Computed values

Mn₂ZnAs₂ [P3̄m1] by SCAN → spin contribution to the Mn magnetic moment 3.62 Bohr magnetons